Task: estimate the DFT-r2SCAN result for a neutral Zn vacancy in Zn3N2 [Ia-3] (Zn-rich).
Answer: formation energy before relaxation 3.77 eV and change in total magnetic moment 0.0 Bohr magnetons

Task: estimate the DFT-r2SCAN result for the (001) surface of Hf2Zr2C3 [C2/m] (ending in Hf over C).
Answer: specific surface energy 2.23 J/m²

Task: estimate the DFT-r2SCAN result for a pair made of substitutional Fe on the Ga site and substitutional Al on the Ga site in beta-gallium(III) oxide [#12].
Answer: binding energy (Al_Ga^{0} + Fe_Ga^{1+} ⇌ (Al_Ga-Fe_Ga)^{1+}, isolated defects minus complex) -0.01 eV, binding energy (Al_Ga^{0} + Fe_Ga^{0} ⇌ (Al_Ga-Fe_Ga)^{0}, isolated defects minus complex) 0.02 eV and binding energy (Al_Ga^{0} + Fe_Ga^{1-} ⇌ (Al_Ga-Fe_Ga)^{1-}, isolated defects minus complex) 0.03 eV

Q: What does DFT-r2SCAN give for the (311) surface plane of V2O5 (vanadium(V) oxide) [#12] (terminated by O over V and O)?
A: The specific surface energy is 0.35 J/m².

Task: estimate the r2SCAN+rVV10 with HSE06 band edges result for Cd vacancy in MgCd4S5 [I-4] (in the growth that favours it most) (remark: further charges may be stable).
Answer: ΔEf(q = +4) with the Fermi energy at the VBM 1.53 eV, ΔEf(q = +3) with the Fermi energy at the VBM 1.58 eV, ΔEf(q = +2) with the Fermi energy at the VBM 1.35 eV, ΔEf(q = 0) with the Fermi energy at the VBM 2.78 eV, ΔEf(q = -1) with the Fermi energy at the VBM 3.63 eV and ΔEf(q = -2) with the Fermi energy at the VBM 5.06 eV

Q: What does r2SCAN+rVV10 with HSE06 band edges give for a S vacancy defect in BiIn3S4 [#9] (4a (0.37, 0.22, 0.07)) (remark: further charges may be stable)?
A: The transition level ε(2+/0) measured from the VBM is 0.89 eV and the transition level ε(2+/0) measured down from the CBM is 0.31 eV.

Task: estimate the DFT-r2SCAN result for the (211) surface of Ti2Pd2InBi [I-42d] (ending in Pd over TiBi and Pd and, on the other side, ending in TiIn over Pd and TiIn).
Answer: averaged surface energy E_surf 1.34 J/m² and mean tensile surface stress averaged over in-plane directions 0.5 N/m

Task: estimate the DFT-HSE06 result for Cd2OSe(101) [#122] (terminated by a half layer of Cd over Se, from the bulk band edges).
Answer: IP 6.19 eV

Task: estimate the DFT-r2SCAN result for DyPt2Ge2(100) [#129] (terminated by DyPt2Ge2 over DyPt2Ge2).
Answer: electron work function 4.24 eV

Task: estimate the DFT-r2SCAN result for PtAuIn2(10-10) [#164] (terminated by In over PtAu).
Answer: direction-averaged surface stress (tensile positive) -0.5 N/m

Task: estimate the r2SCAN+rVV10 with HSE06 band edges result for a Te vacancy defect in CsLiHgTe2 [#119].
Answer: transition level ε(2+/0) measured from the VBM 0.56 eV, transition level ε(2+/0) measured down from the CBM 0.94 eV, transition level ε(0/1-) measured from the VBM 1.26 eV, transition level ε(0/1-) measured down from the CBM 0.24 eV, transition level ε(1-/2-) measured from the VBM 1.28 eV and transition level ε(1-/2-) measured down from the CBM 0.22 eV

Task: estimate the r2SCAN+rVV10 with HSE06 band edges result for substitutional Te on the As site in monoclinic silicon arsenide [#12] (4i, frac. coords. 0.04 0 0.32, growth conditions minimizing the defect's E_form).
Answer: defect formation energy E^f for a mid-gap Fermi level 0.81 eV

Q: What does DFT-r2SCAN give for Mg_i diffusion in GeO2 (germania) [#136] (rutile, doubly positive)?
A: The migration barrier along [0 0 1] is 0.39 eV and the three-dimensional diffusion barrier (upper limit) is 2.37 eV.

Q: What does r2SCAN+U give for a neutral O vacancy defect in perovskite yttrium orthoferrite (8d (0.2, 0.56, 0.69), O-rich chemical potentials)?
A: The formation energy is 4.99 eV.

Task: estimate the DFT-HSE06 result for an interstitial H atom in monoclinic lanthanum vanadate.
Answer: transition level ε(1+/0) measured from the VBM 3.48 eV and transition level ε(1+/0) measured down from the CBM 1.67 eV

Task: estimate the r2SCAN+U result for double perovskite Ba2NiMoO6(100) (terminated by NiMoO4 over O and, on the other side, terminated by O over 2 Ba).
Answer: averaged surface energy E_surf 1.18 J/m², energy of occupied surface states above the valence band maximum 1.11 eV and mean tensile surface stress averaged over in-plane directions 2.0 N/m

Q: What does DFT-r2SCAN give for the (31-40) surface of Ba3InCl3F6 [P63/m] (ending in 2 Cl over BaCl (out of BaClF6), 2 F (out of BaClF6), Ba, Ba, In, 2 Cl, BaClF4 (out of BaClF6), 6 F (out of BaClF6) and Ba)?
A: The Δz of surface Cl (positive away from the slab center) is -0.06 Å.

Q: What does r2SCAN+rVV10 with HSE06 band edges give for a La vacancy defect in La3ZnGaSe7 [#173]?
A: The transition level ε(1+/2-) measured from the VBM is 0.57 eV, the transition level ε(1+/2-) measured down from the CBM is 1.88 eV, the transition level ε(2-/3-) measured from the VBM is 0.90 eV and the transition level ε(2-/3-) measured down from the CBM is 1.55 eV.

Q: What does DFT-r2SCAN give for a dilute Cu solute in AlB2-type TiB2 [P6/mmm] (remark: it replaces Ti; with a chemical potential of -3.35 eV for the replaced atom)?
A: The solution energy relative to the elemental solute is 1.92 eV.

Q: What does DFT-r2SCAN give for a neutral Pt vacancy defect in Pt5InP [#123] (under Pt-rich growth conditions, 1a site at x = 0, y = 0, z = 0)?
A: The formation energy before relaxation is 0.87 eV and the change in total magnetic moment is 0.0 Bohr magnetons.

Q: What does r2SCAN+rVV10 with HSE06 band edges give for Se on Zn's site in Zn4TeSe3 [P-43m] (remark: further charges may be stable)?
A: The transition level ε(2+/1+) measured from the VBM is 0.09 eV, the transition level ε(2+/1+) measured down from the CBM is 2.04 eV, the transition level ε(1+/0) measured from the VBM is 0.40 eV, the transition level ε(1+/0) measured down from the CBM is 1.73 eV, the transition level ε(0/2-) measured from the VBM is 1.50 eV and the transition level ε(0/2-) measured down from the CBM is 0.63 eV.

Q: What does DFT-r2SCAN give for a pair made of a C vacancy defect and substitutional Sc on the Si site in 4H-silicon carbide?
A: The transition level ε(1+/0) measured from the VBM is 1.13 eV, the transition level ε(0/1-) measured from the VBM is 1.69 eV and the transition level ε(1-/2-) measured from the VBM is 2.29 eV.

Task: estimate the r2SCAN with HSE06 band edges result for interstitial H in Dy2ZnS4 [Pnma] (remark: further charges may be stable; 4f levels left out).
Answer: transition level ε(1+/1-) measured from the VBM 1.99 eV and transition level ε(1+/1-) measured down from the CBM 1.33 eV

Task: estimate the r2SCAN+rVV10 with HSE06 band edges result for substitutional C on the As site in Sr2MgAs2 [#36] (4a (0, 0.17, 0.73)).
Answer: unpaired electron count at charge 0 1 and unpaired electron count at charge -1 0.00